Simulation summary

MnTa2F12 [P-1] was studied in r2SCAN+U+rVV10, where its calculated band gap equals 4.26 eV.